Relaxed structures from a DFT study of interstitial H near the interface of SiO2 on Si0.5Ge0.5(001) strained to Si

They can include metastable forms and reference structures, such as a clean host or a free molecule. Learned potentials proposed many of the starting structures, and made any amorphous part.

A periodic cell (Ge44H7O69Si89, charge +1), relaxed in HSE06:
209
Lattice="10.8886 0 0 0 10.8886 0 0.5626 0.159 30.5215" pbc="T T T"
O 2.791 8.232 0.162
O 8.368 2.642 0.283
Si 4.444 4.144 0.65
Si 3.931 9.338 0.613
Si 1.311 1.223 0.676
Si 7.473 7.315 0.731
Si 9.111 9.056 0.656
Si 7.299 1.497 0.763
Si 9.428 3.778 0.832
Si 2.825 5.424 1.906
Ge 5.618 8.231 1.925
Si 8.289 5.485 1.993
Si 2.813 10.888 1.981
Ge 0.123 2.644 2.138
Ge 5.731 2.746 2.076
Ge 10.854 8.346 2.127
Si 8.322 10.774 2.146
Ge 4.224 6.782 3.318
Ge 4.199 1.38 3.375
Si 1.526 4.091 3.382
Si 1.545 9.552 3.423
Ge 9.647 1.28 3.541
Si 7.013 4.147 3.477
Ge 9.647 6.768 3.475
Si 6.876 9.534 3.483
Si 2.871 2.771 4.793
Ge 5.55 5.424 4.839
Si 2.893 8.167 4.77
Si 8.253 8.191 4.848
Si 8.329 2.761 4.856
Ge 0.172 5.392 4.863
Ge 0.131 10.799 4.928
Ge 5.531 10.893 4.872
Ge 1.554 1.365 6.228
Ge 6.97 1.386 6.243
Si 4.186 4.077 6.24
Ge 1.569 6.811 6.223
Si 4.165 9.509 6.235
Si 9.666 4.056 6.265
Ge 6.951 6.795 6.261
Si 9.606 9.473 6.279
Si 8.305 5.39 7.634
Si 2.849 10.849 7.639
Ge 0.157 2.726 7.672
Ge 5.586 2.766 7.654
Si 2.87 5.412 7.652
Ge 0.15 8.162 7.65
Ge 5.564 8.203 7.659
Si 8.289 10.864 7.653
Ge 4.187 1.355 9.022
Ge 9.649 6.759 9.039
Ge 9.631 1.343 9.078
Si 1.549 4.07 9.057
Si 6.984 4.083 9.065
Ge 4.192 6.798 9.079
Si 1.512 9.525 9.05
Si 6.951 9.541 9.058
Si 8.3 8.164 10.398
Si 2.89 2.741 10.45
Si 8.3 2.75 10.481
Ge 5.605 5.41 10.478
Ge 11.037 5.376 10.457
Si 2.846 8.206 10.461
Ge 11.026 10.836 10.482
Ge 5.557 10.888 10.454
Si 9.595 9.473 11.819
Ge 1.565 1.352 11.856
Ge 6.914 1.399 11.886
Si 4.222 4.065 11.87
Si 9.661 4.063 11.884
Ge 1.538 6.775 11.856
Ge 7.007 6.811 11.872
Si 4.167 9.569 11.857
Ge 10.954 8.113 13.217
Ge 5.583 8.242 13.198
Si 8.222 10.795 13.174
Ge 11.069 2.724 13.26
Si 2.915 5.409 13.254
Si 8.343 5.412 13.286
Si 2.868 10.883 13.324
Ge 5.558 2.791 13.38
Ge 9.608 1.243 14.498
Si 1.594 4.072 14.644
Ge 4.27 6.846 14.625
Si 1.462 9.441 14.557
Si 7.021 4.148 14.741
Si 6.913 9.535 14.668
Ge 4.171 1.388 14.826
Ge 9.636 6.775 14.764
Si 10.937 10.718 15.86
Si 8.376 2.655 15.952
Si 2.805 8.164 15.965
Ge 11.133 5.379 16.079
Ge 5.823 5.713 16.119
Si 8.255 8.231 16.078
Si 3.019 2.993 16.21
Ge 5.619 10.879 16.177
O 1.078 0.875 16.581
Si 10.081 3.602 17.228
Si 4.234 4.596 17.348
Si 7.321 1.165 17.412
Si 1.833 6.573 17.386
Si 3.979 9.595 17.359
Si 9.435 9.746 17.357
Si 0.807 2 17.715
O 2.296 2.654 17.692
Ge 6.944 7.182 17.78
O 3.072 5.63 17.892
O 8.418 10.928 17.892
H 3.061 10.551 18.034
O 5.027 3.966 18.619
H 9.643 4.009 18.573
O 6.819 2.014 18.708
O 1.112 7.201 18.698
O 10.001 8.947 18.67
Si 5.336 8.556 18.898
O 11.234 1.226 19.053
Si 6.332 3.404 19.376
O 7.555 4.477 19.408
Si 10.646 7.667 19.434
O 9.606 6.413 19.464
Si 8.028 6.022 19.65
O 5.933 9.852 19.728
O 4.76 7.534 20.049
Si 10.948 1.245 20.638
O 5.86 3.113 20.875
O 11.062 8.15 20.918
O 9.358 1.183 20.991
O 0.693 2.61 21.189
O 7.759 6.322 21.233
Si 5.655 10.413 21.227
O 0.725 10.783 21.249
O 4.67 0.797 21.293
O 3.28 2.976 21.534
Si 4.738 2.35 21.741
Si 4.58 7.681 21.656
O 7.063 10.888 21.829
O 1.614 4.969 21.933
Si 10.953 9.444 21.879
O 3.062 7.272 22.018
Si 8.615 0.254 22.102
Si 1.804 3.35 22.084
O 4.947 9.21 22.058
O 9.375 9.717 22.13
O 5.552 6.697 22.48
Si 7.044 6.127 22.676
Si 2.353 6.08 22.844
O 7.005 4.578 23.157
O 5.248 2.533 23.268
O 0.795 9.16 23.282
O 8.755 0.966 23.537
O 1.544 2.824 23.586
O 3.499 5.263 23.642
O 7.758 6.991 23.848
O 1.364 6.7 23.952
Si 6.231 3.509 24.104
H 1.99 3.241 24.326
Si 0.693 8.073 24.463
O 10.057 7.756 24.811
O 7.245 2.579 24.947
Si 8.121 1.223 24.985
O 5.354 4.341 25.183
Si 3.953 5.125 25.171
Si 8.604 7.237 25.199
O 7.214 10.826 25.423
O 1.41 8.641 25.78
O 2.766 4.249 25.852
O 4.107 6.573 25.853
O 9.36 1.447 26.002
O 8.709 5.824 26.003
O 7.963 8.382 26.162
O 5.452 8.857 26.218
Si 6.9 9.578 26.407
H 2.888 10.607 26.389
O 0.792 2.714 26.68
Si 4.592 7.673 26.926
Si 2.19 9.441 26.938
Si 10.186 2.245 27.123
Si 2.05 3.608 27.141
O 9.385 3.619 27.466
Si 8.978 5.191 27.461
O 3.284 8.391 27.574
O 3.135 2.667 27.88
O 6.923 10.203 27.913
O 5.303 4.194 27.952
O 5.488 6.874 28.035
O 1.62 4.815 28.125
O 1.137 9.958 28.064
O 10.174 6.062 28.158
O 5.403 1.499 28.294
O 7.636 5.343 28.337
O 10.379 1.188 28.351
Si 4.585 2.867 28.547
Si 6.064 5.471 28.613
Si 6.172 0.251 28.988
Si 11.041 10.769 29.048
Si 11.42 5.558 29.052
H 3.6 6.206 29.44
O 9.915 9.742 29.642
H 7.747 7.242 29.824
O 5.11 10.232 29.813
O 1.264 6.762 29.876
O 7.267 0.891 29.986
O 4.421 3.176 30.134
O 10.843 4.474 30.087
H 2.472 2.234 30.177
O 5.846 5.372 30.234
O 0.915 0.322 30.402
Si 2.799 6.865 30.476

A periodic cell (Ge44H7O69Si89, charge +1), relaxed in HSE06:
209
Lattice="10.8886 0 0 0 10.8886 0 0.5626 0.159 30.5215" pbc="T T T"
O 8.366 2.656 0.251
Si 4.405 4.131 0.622
Si 1.615 6.994 0.623
Si 1.308 1.211 0.693
Si 9.128 9.097 0.732
Si 4.001 9.375 0.663
Si 7.277 1.53 0.76
Si 9.436 3.762 0.841
Si 7.511 7.323 0.751
Si 2.822 5.375 1.882
Ge 5.63 8.183 1.95
Ge 5.711 2.779 2.047
Si 8.307 5.475 1.999
Ge 0.122 8.237 1.974
Si 2.777 10.859 2.021
Si 8.273 10.808 2.111
Ge 0.104 2.61 2.165
Ge 4.191 6.759 3.327
Ge 4.214 1.37 3.362
Si 1.522 4.066 3.393
Ge 9.704 6.768 3.432
Si 7.011 4.144 3.472
Si 1.487 9.527 3.454
Si 6.874 9.548 3.48
Ge 9.614 1.251 3.557
Si 2.88 2.752 4.786
Ge 5.554 5.418 4.837
Si 2.869 8.162 4.766
Si 8.298 8.181 4.787
Si 8.314 2.752 4.851
Ge 0.169 5.38 4.855
Ge 0.134 10.798 4.934
Ge 5.525 10.883 4.875
Ge 1.544 1.372 6.226
Ge 6.96 1.383 6.248
Si 4.184 4.07 6.237
Ge 1.561 6.798 6.227
Ge 6.97 6.815 6.223
Si 4.151 9.5 6.228
Si 9.655 4.052 6.256
Si 9.6 9.47 6.272
Si 2.866 5.406 7.648
Si 8.296 5.396 7.616
Ge 5.573 8.202 7.638
Ge 11.028 8.158 7.643
Si 2.834 10.844 7.63
Si 8.284 10.854 7.644
Ge 0.152 2.731 7.666
Ge 5.579 2.763 7.655
Ge 4.175 1.349 9.016
Ge 9.641 6.754 9.032
Si 1.504 9.52 9.045
Ge 9.627 1.337 9.067
Si 1.542 4.07 9.056
Si 6.98 4.087 9.056
Ge 4.199 6.797 9.063
Si 6.945 9.541 9.054
Si 2.882 2.737 10.445
Si 2.847 8.203 10.448
Si 8.294 8.162 10.392
Ge 5.549 10.885 10.448
Si 8.298 2.748 10.469
Ge 5.602 5.409 10.472
Ge 11.029 5.375 10.453
Ge 11.02 10.834 10.476
Ge 1.535 6.775 11.845
Si 9.589 9.472 11.813
Ge 1.558 1.35 11.853
Ge 6.909 1.399 11.876
Si 4.216 4.063 11.863
Si 9.655 4.059 11.879
Ge 7.002 6.81 11.868
Si 4.161 9.566 11.852
Si 2.909 5.407 13.247
Ge 10.952 8.112 13.209
Ge 5.578 8.241 13.194
Si 8.215 10.795 13.167
Ge 11.064 2.723 13.258
Si 8.337 5.409 13.281
Si 2.861 10.881 13.32
Ge 5.553 2.789 13.373
Ge 9.601 1.241 14.494
Si 1.589 4.072 14.643
Ge 4.263 6.844 14.619
Si 1.456 9.439 14.554
Si 7.015 4.146 14.736
Si 6.908 9.536 14.664
Ge 4.165 1.386 14.824
Ge 9.634 6.773 14.758
Si 8.369 2.653 15.949
Si 10.931 10.716 15.855
Si 2.799 8.16 15.963
Ge 11.127 5.379 16.079
Ge 5.815 5.711 16.114
Si 8.255 8.233 16.071
Si 3.013 2.992 16.21
Ge 5.612 10.876 16.176
O 1.073 0.873 16.576
Si 10.075 3.599 17.225
Si 4.228 4.595 17.349
Si 7.315 1.163 17.409
Si 1.827 6.572 17.389
Si 3.974 9.588 17.36
Si 9.432 9.748 17.355
Si 0.8 1.996 17.709
O 2.289 2.651 17.693
Ge 6.941 7.183 17.771
O 3.067 5.629 17.897
O 8.411 10.927 17.894
H 3.057 10.543 18.04
O 5.023 3.967 18.622
H 9.641 4.004 18.572
O 6.817 2.014 18.708
O 1.111 7.205 18.705
O 9.998 8.952 18.673
Si 5.337 8.553 18.9
O 11.223 1.214 19.045
Si 6.334 3.407 19.371
O 7.556 4.479 19.404
Si 10.646 7.674 19.438
O 9.606 6.42 19.473
Si 8.026 6.027 19.64
O 5.921 9.861 19.725
O 4.787 7.531 20.067
Si 10.944 1.251 20.629
O 5.869 3.12 20.876
O 11.061 8.162 20.924
O 9.358 1.196 21.003
O 0.69 2.625 21.158
O 7.747 6.327 21.225
Si 5.649 10.425 21.222
O 4.666 0.811 21.3
O 0.723 10.797 21.259
O 3.279 2.995 21.509
Si 4.734 2.367 21.733
Si 4.596 7.692 21.67
O 7.06 10.897 21.819
O 1.616 4.985 21.904
Si 10.951 9.456 21.884
O 3.072 7.289 22.023
Si 8.608 0.264 22.105
Si 1.801 3.365 22.052
O 4.947 9.227 22.064
O 9.374 9.73 22.143
O 5.569 6.728 22.521
Si 7.061 6.136 22.677
Si 2.343 6.094 22.823
O 7.011 4.586 23.161
O 5.221 2.568 23.268
O 0.788 9.176 23.296
O 8.722 0.969 23.548
O 1.537 2.838 23.553
O 3.482 5.284 23.638
O 7.825 6.98 23.835
O 1.331 6.701 23.922
Si 6.217 3.53 24.103
H 1.999 3.242 24.291
Si 0.708 8.08 24.468
O 10.084 7.803 24.896
Si 8.078 1.219 24.991
O 7.205 2.578 24.956
O 5.352 4.391 25.175
Si 3.925 5.126 25.164
Si 8.625 7.239 25.21
O 7.167 10.819 25.426
O 2.76 4.196 25.812
O 1.51 8.61 25.764
O 4.015 6.568 25.89
O 9.31 1.433 26.017
O 8.741 5.83 26.02
O 7.92 8.365 26.15
O 5.408 8.838 26.232
Si 6.867 9.563 26.404
H 2.915 10.598 26.455
O 0.777 2.657 26.649
Si 4.563 7.651 26.944
Si 2.185 9.435 26.963
Si 10.167 2.222 27.121
Si 2.047 3.542 27.098
O 9.392 3.609 27.474
Si 8.989 5.183 27.477
O 3.286 8.399 27.688
O 3.14 2.613 27.837
O 5.305 4.165 27.922
O 6.905 10.169 27.916
O 1.628 4.747 28.081
O 5.429 6.845 28.054
O 1.097 9.914 28.059
O 10.198 6.024 28.191
O 10.365 1.165 28.346
O 5.4 1.468 28.256
O 7.625 5.346 28.325
Si 4.584 2.836 28.515
Si 6.049 5.444 28.6
Si 6.179 0.247 28.981
Si 0.581 5.497 29.04
Si 11.017 10.751 29.058
H 3.369 8.356 29.469
O 9.91 9.737 29.678
O 1.417 6.688 29.772
H 7.767 7.254 29.845
O 5.1 10.23 29.814
O 7.254 0.903 29.976
O 4.424 3.145 30.098
O 10.915 4.464 30.131
H 2.491 2.243 30.225
O 5.776 5.379 30.203
O 0.961 0.309 30.363
O 3.399 8.318 30.466

A periodic cell (Ge44H7O69Si89, net moment 1 μB), relaxed in HSE06:
209
Lattice="10.8886 0 0 0 10.8886 0 0.5626 0.159 30.5215" pbc="T T T"
O 2.838 8.232 0.111
O 8.371 2.665 0.284
Si 3.943 9.342 0.621
Si 1.328 1.225 0.707
Si 4.446 4.141 0.664
Si 9.176 9.062 0.734
Si 7.302 1.517 0.772
Si 9.433 3.791 0.848
Si 7.514 7.334 0.766
Si 2.826 5.419 1.884
Ge 5.631 8.234 1.932
Si 8.304 5.49 2.023
Ge 0.132 8.175 2.004
Si 2.802 10.859 2.014
Ge 5.736 2.755 2.078
Si 8.318 10.791 2.116
Ge 0.12 2.643 2.155
Ge 4.218 6.784 3.311
Ge 4.2 1.376 3.372
Si 1.532 4.099 3.383
Si 1.497 9.52 3.428
Ge 9.636 1.271 3.547
Si 7.019 4.147 3.487
Ge 9.681 6.793 3.465
Si 6.889 9.55 3.48
Si 2.879 2.774 4.786
Ge 5.552 5.431 4.833
Si 2.886 8.175 4.756
Si 8.279 8.19 4.823
Si 8.332 2.759 4.859
Ge 0.166 5.394 4.855
Ge 0.145 10.799 4.92
Ge 5.533 10.893 4.869
Ge 1.547 1.379 6.221
Ge 6.968 1.388 6.245
Si 4.188 4.084 6.237
Ge 1.572 6.809 6.215
Ge 6.958 6.815 6.244
Si 4.161 9.509 6.227
Si 9.669 4.06 6.264
Si 9.608 9.484 6.272
Ge 5.587 2.772 7.649
Si 2.868 5.417 7.647
Si 8.303 5.401 7.621
Ge 0.151 8.168 7.636
Ge 5.567 8.209 7.649
Si 2.843 10.855 7.625
Si 8.29 10.863 7.646
Ge 0.16 2.735 7.67
Ge 4.184 1.359 9.012
Ge 9.65 6.765 9.028
Si 1.512 9.528 9.041
Ge 9.631 1.346 9.069
Si 1.549 4.076 9.056
Si 6.985 4.091 9.057
Ge 4.195 6.805 9.07
Si 6.95 9.545 9.054
Si 2.89 2.744 10.443
Si 8.301 8.168 10.391
Ge 5.554 10.892 10.446
Si 8.302 2.754 10.472
Ge 5.605 5.415 10.469
Ge 11.034 5.383 10.451
Si 2.846 8.211 10.453
Ge 11.025 10.838 10.473
Ge 1.564 1.354 11.848
Ge 1.537 6.781 11.848
Si 9.596 9.478 11.813
Si 4.165 9.573 11.85
Ge 6.914 1.403 11.877
Si 4.222 4.069 11.863
Si 9.66 4.067 11.877
Ge 7.008 6.814 11.864
Si 2.913 5.412 13.246
Ge 10.954 8.118 13.211
Ge 5.582 8.246 13.189
Si 8.222 10.799 13.168
Ge 11.069 2.727 13.252
Si 8.341 5.414 13.279
Si 2.865 10.886 13.318
Ge 5.558 2.794 13.371
Ge 9.609 1.246 14.493
Si 1.592 4.074 14.637
Ge 4.268 6.85 14.616
Si 1.46 9.445 14.553
Si 7.02 4.149 14.734
Si 6.911 9.537 14.662
Ge 4.169 1.391 14.82
Ge 9.635 6.777 14.757
Si 8.374 2.656 15.947
Si 10.934 10.719 15.857
Si 2.804 8.165 15.96
Ge 11.13 5.38 16.073
Ge 5.819 5.713 16.111
Si 8.252 8.231 16.072
Si 3.015 2.995 16.204
Ge 5.617 10.881 16.171
O 1.074 0.869 16.592
Si 10.079 3.603 17.224
Si 4.231 4.597 17.34
Si 9.431 9.745 17.35
Si 7.319 1.165 17.405
Si 1.831 6.573 17.379
Si 3.979 9.595 17.354
Si 0.804 2.003 17.714
O 2.293 2.657 17.69
Ge 6.94 7.179 17.775
O 3.07 5.63 17.89
O 8.416 10.928 17.892
H 3.065 10.549 18.038
O 5.023 3.966 18.614
H 9.643 4.01 18.57
O 6.817 2.013 18.704
O 1.109 7.199 18.694
O 9.998 8.947 18.666
Si 5.334 8.552 18.894
O 11.235 1.236 19.06
Si 6.328 3.403 19.369
O 7.551 4.475 19.409
Si 10.643 7.666 19.427
O 9.603 6.413 19.463
Si 8.023 6.022 19.648
O 5.933 9.846 19.728
O 4.756 7.532 20.048
Si 10.945 1.246 20.643
O 5.855 3.109 20.869
O 11.061 8.148 20.911
O 9.355 1.183 20.995
O 0.689 2.607 21.205
O 7.759 6.318 21.233
Si 5.652 10.408 21.224
O 0.72 10.78 21.25
O 4.666 0.792 21.289
O 3.277 2.97 21.535
Si 4.737 2.345 21.738
Si 4.58 7.676 21.655
O 7.059 10.889 21.826
O 1.618 4.965 21.94
Si 10.947 9.438 21.875
O 3.062 7.266 22.021
Si 8.611 0.25 22.102
Si 1.805 3.346 22.095
O 4.945 9.206 22.057
O 9.368 9.71 22.117
O 5.552 6.692 22.477
Si 7.045 6.122 22.678
Si 2.355 6.076 22.853
O 7.003 4.571 23.154
O 5.251 2.526 23.262
O 0.783 9.153 23.279
O 8.754 0.951 23.54
O 1.552 2.82 23.596
O 3.499 5.26 23.652
O 7.758 6.986 23.848
O 1.36 6.699 23.952
Si 6.232 3.501 24.104
H 1.99 3.239 24.341
Si 0.687 8.07 24.467
O 10.053 7.747 24.811
O 7.247 2.567 24.939
Si 8.122 1.21 24.991
O 5.354 4.33 25.18
Si 3.95 5.112 25.184
Si 8.599 7.228 25.207
O 7.211 10.815 25.424
O 2.764 4.224 25.849
O 1.411 8.644 25.773
O 4.106 6.56 25.863
O 9.362 1.435 25.999
O 8.702 5.81 25.999
O 7.962 8.377 26.163
O 5.452 8.847 26.217
Si 6.897 9.571 26.419
H 2.888 10.601 26.389
O 0.795 2.684 26.683
Si 4.592 7.666 26.936
Si 2.186 9.439 26.943
Si 10.185 2.225 27.134
Si 2.05 3.585 27.148
O 9.385 3.604 27.456
Si 8.976 5.176 27.462
O 3.281 8.387 27.566
O 3.141 2.655 27.886
O 5.293 4.202 27.946
O 6.921 10.203 27.917
O 5.498 6.874 28.035
O 1.608 4.793 28.114
O 10.176 6.048 28.139
O 1.128 9.954 28.055
O 5.415 1.502 28.269
O 7.633 5.331 28.33
O 10.364 1.165 28.353
Si 4.595 2.864 28.55
Si 6.062 5.468 28.624
Si 6.184 0.268 28.996
Si 11.423 5.558 29.046
Si 11.043 10.756 29.067
H 3.592 6.193 29.46
O 9.947 9.727 29.687
O 1.277 6.775 29.818
O 5.123 10.265 29.832
H 7.784 7.244 29.861
O 7.281 0.929 29.97
O 4.454 3.162 30.134
O 10.846 4.493 30.098
H 2.512 2.261 30.243
O 5.852 5.366 30.238
O 0.957 0.347 30.378
Si 2.789 6.878 30.487

A periodic cell (Ge44H7O69Si89, charge -1), relaxed in HSE06:
209
Lattice="10.8886 0 0 0 10.8886 0 0.5626 0.159 30.5215" pbc="T T T"
O 2.865 8.28 0.125
Si 1.998 6.854 0.184
O 8.389 2.66 0.314
Si 1.342 1.235 0.75
Si 4.43 4.138 0.702
Si 3.952 9.367 0.652
Si 7.31 1.516 0.792
Si 7.548 7.354 0.803
Si 9.251 9.056 0.801
Si 9.448 3.795 0.857
Ge 0.325 8.065 1.831
Si 2.815 5.392 1.906
Ge 5.639 8.233 1.948
Si 8.336 5.499 2.042
Ge 5.756 2.767 2.089
Si 8.32 10.78 2.118
Si 2.808 10.863 2.062
Ge 0.127 2.654 2.188
Ge 4.215 6.771 3.318
Ge 4.221 1.387 3.39
Si 1.558 4.087 3.429
Ge 9.781 6.832 3.401
Si 1.464 9.487 3.41
Si 7.042 4.155 3.499
Si 6.901 9.546 3.493
Ge 9.63 1.269 3.557
Si 2.884 8.181 4.749
Si 2.899 2.764 4.82
Ge 5.568 5.439 4.839
Si 8.337 8.184 4.786
Si 8.341 2.761 4.872
Ge 0.172 5.403 4.857
Ge 0.161 10.793 4.91
Ge 5.544 10.887 4.88
Ge 1.556 1.363 6.228
Ge 1.588 6.808 6.218
Ge 7.002 6.82 6.223
Si 4.166 9.501 6.228
Ge 6.977 1.386 6.254
Si 4.209 4.09 6.25
Si 9.682 4.066 6.27
Si 9.621 9.488 6.27
Si 8.315 5.401 7.627
Ge 0.163 8.168 7.634
Ge 5.595 8.206 7.633
Si 2.852 10.842 7.634
Si 8.302 10.858 7.65
Ge 0.176 2.734 7.67
Ge 5.6 2.771 7.66
Si 2.881 5.419 7.655
Ge 4.191 1.356 9.016
Ge 9.663 6.767 9.031
Si 1.52 9.52 9.049
Ge 9.644 1.346 9.07
Si 1.56 4.075 9.06
Si 6.998 4.091 9.065
Ge 4.218 6.809 9.065
Si 6.961 9.543 9.057
Si 2.899 2.741 10.448
Si 8.31 8.166 10.395
Ge 5.562 10.889 10.449
Si 8.314 2.751 10.476
Ge 5.614 5.413 10.474
Ge 11.043 5.381 10.454
Si 2.862 8.207 10.455
Ge 11.034 10.836 10.477
Si 9.603 9.477 11.818
Ge 1.571 1.351 11.852
Ge 6.923 1.399 11.88
Si 4.23 4.068 11.867
Si 9.669 4.066 11.882
Ge 1.548 6.777 11.851
Ge 7.017 6.812 11.869
Si 4.173 9.572 11.856
Ge 10.962 8.115 13.214
Ge 5.589 8.242 13.194
Si 8.23 10.796 13.176
Ge 11.076 2.724 13.256
Si 2.919 5.407 13.253
Si 8.348 5.411 13.285
Si 2.871 10.883 13.324
Ge 5.565 2.791 13.375
Ge 9.617 1.244 14.501
Si 1.597 4.069 14.644
Ge 4.272 6.847 14.622
Si 1.464 9.444 14.559
Si 7.025 4.145 14.74
Si 6.916 9.533 14.667
Ge 4.175 1.39 14.824
Ge 9.64 6.775 14.762
Si 10.936 10.712 15.866
Si 8.379 2.652 15.955
Si 2.805 8.161 15.966
Ge 11.134 5.375 16.079
Ge 5.821 5.707 16.118
Si 8.249 8.222 16.081
Si 3.017 2.988 16.212
Ge 5.622 10.878 16.174
O 1.071 0.852 16.622
Si 10.082 3.598 17.232
Si 4.233 4.591 17.347
Si 7.323 1.159 17.41
Si 1.833 6.567 17.385
Si 3.981 9.594 17.354
Si 9.429 9.737 17.353
Si 0.805 1.998 17.732
O 2.295 2.65 17.7
Ge 6.933 7.174 17.787
O 3.072 5.625 17.899
O 8.418 10.923 17.901
H 3.069 10.548 18.042
O 5.022 3.961 18.624
H 9.646 4.005 18.579
O 6.818 2.006 18.711
O 1.107 7.189 18.703
O 9.998 8.939 18.671
Si 5.322 8.547 18.899
O 0.352 1.246 19.088
Si 6.327 3.394 19.378
O 7.549 4.468 19.421
Si 10.64 7.658 19.432
O 9.598 6.406 19.47
Si 8.018 6.017 19.658
O 5.92 9.838 19.74
O 4.722 7.535 20.05
Si 10.941 1.241 20.668
O 5.853 3.093 20.875
O 11.056 8.138 20.917
O 9.348 1.179 21.012
O 0.684 2.595 21.247
O 7.757 6.31 21.245
Si 5.639 10.4 21.236
O 4.653 0.784 21.305
O 0.707 10.768 21.268
O 3.274 2.968 21.539
Si 4.559 7.666 21.66
Si 4.731 2.339 21.75
O 7.046 10.886 21.831
Si 10.93 9.424 21.886
O 1.611 4.953 21.976
O 3.046 7.256 22.04
Si 8.599 0.24 22.112
Si 1.809 3.336 22.126
O 4.934 9.194 22.066
O 9.347 9.696 22.107
O 5.535 6.671 22.458
Si 7.029 6.116 22.685
Si 2.348 6.069 22.888
O 6.993 4.565 23.162
O 5.242 2.525 23.273
O 0.749 9.136 23.295
O 8.744 0.928 23.552
O 1.584 2.799 23.625
O 3.494 5.26 23.686
O 7.718 6.995 23.854
O 1.347 6.695 23.977
Si 6.225 3.497 24.12
H 2.011 3.221 24.376
Si 0.652 8.057 24.491
O 10.019 7.711 24.812
O 7.245 2.556 24.938
Si 8.109 1.191 25.007
O 5.352 4.325 25.195
Si 3.941 5.099 25.223
Si 8.559 7.216 25.222
O 7.186 10.804 25.427
O 1.357 8.646 25.793
O 2.763 4.186 25.864
O 4.086 6.547 25.9
O 9.353 1.408 26.007
O 8.633 5.791 25.995
O 7.941 8.378 26.173
O 5.432 8.836 26.241
Si 6.872 9.569 26.442
H 2.839 10.605 26.368
O 0.763 2.686 26.701
Si 4.557 7.668 26.973
Si 2.146 9.452 26.954
Si 10.155 2.216 27.152
Si 2.023 3.582 27.175
O 9.317 3.579 27.441
Si 8.913 5.153 27.463
O 3.245 8.407 27.564
O 3.1 2.653 27.933
O 6.904 10.219 27.927
O 5.222 4.223 27.964
O 1.574 4.817 28.09
O 10.12 6.014 28.116
O 5.453 6.888 28.079
O 1.096 9.98 28.059
O 5.401 1.517 28.263
O 7.571 5.317 28.327
O 10.332 1.17 28.376
Si 4.567 2.866 28.579
Si 6.006 5.475 28.659
Si 6.181 0.297 29.013
Si 11.381 5.564 29.034
Si 11.03 10.772 29.101
H 3.408 6.269 29.704
O 9.948 9.75 29.738
O 1.152 6.814 29.788
H 7.82 7.249 29.897
O 5.133 10.309 29.869
O 7.289 0.972 29.961
O 10.834 4.464 30.074
O 4.476 3.138 30.166
H 2.534 2.295 30.315
O 5.825 5.366 30.266
O 0.983 0.385 30.374
